LiTl2CrF6 [R-3m], (11-20) surface
functional: r2SCAN
surface energy: 0.32 J/m2

La12Ni5Bi [Immm], (011) surface, no spin
functional: r2SCAN
surface energy: 0.82 J/m2

orthorhombic RuBeSi [No. 43], (021) slab
functional: r2SCAN
remark: may be polar
surface energy: 2.65 J/m2

monoclinic YIn11N12 [No. 8], (130) slab
functional: r2SCAN+rVV10
surface energy: 1.61 J/m2

rhombohedral YBi2Se4 [No. 166], (0001) slab
functional: r2SCAN+D4
surface energy: 0.13 J/m2

monoclinic CoFeO2(OH)2 [No. 12], (100) slab
functional: r2SCAN+rVV10
surface energy: 0.62 J/m2

Rb2Na2Sn2Sb2BrCl [R3m], (11-20) surface
functional: r2SCAN+rVV10
surface energy: 0.46 J/m2

cubic Ga4GeAs3 [No. 215], (110) slab
functional: r2SCAN
surface energy: 0.69 J/m2

monoclinic Ca2Ta2O7 [No. 4], (001) slab
functional: r2SCAN
surface energy: 0.57 J/m2

DyAlB4 [P6/mmm], (11-24) surface
functional: r2SCAN
surface energy: 1.98 J/m2

Zr2Al5Si [C2/m], (001) surface
functional: r2SCAN
surface energy: 1.63 J/m2

orthorhombic Ca6FeN5 [No. 62], (012) slab
functional: r2SCAN
surface energy: 0.85 J/m2

tetragonal Mn5FeAs4 [No. 115], (101) slab
functional: r2SCAN
surface energy: 0.71 J/m2

melilite-type Y2Be2SiO7, (211) slab
functional: r2SCAN
surface energy: 1.67 J/m2

tetragonal Be4Si3P2Se3 [No. 115], (116) slab
functional: r2SCAN
surface energy: 0.95 J/m2

monoclinic Cd2TiSnO6 [No. 14], (112) slab
functional: r2SCAN
surface energy: 1.17 J/m2